Computed values

Task: estimate the rVV10 result for C6H16Al2Cl4N2 in P-1.
Answer: average volume per atom 11.1 Å3/atom